Within PBEsol, Ga on the Si site (GaSi) in β-silicon carbide (defect charge of -1) is found to have a Ga–C distance to the 4 nearest C neighbors of 1.99 Å and a Ga–C stretching force constant for the 4 nearest C neighbors of 8.2 eV/Å².